Crystal & Case & Functional & Remark & ¹⁷O NMR quadrupolar coupling parameter C_Q [MHz] \\
\hline
amorphous phase of In-Ga-Zn-O with 2:3:1 cation stoichiometry & O atom (bonded to 2 In and 1 Ga at 1.96 to 2.09 Å), quenched sample no. 2, free of defects & r2SCAN with semicore states & such values missed their lab check; a learned potential made the glass & 4.98 \\